First-principles data

Calculations on PbSnO2 in P4mm (+1% strain applied along the [001] axis) with HSE06@PBE yield a theoretical minimum vertical band gap of 2.434 eV.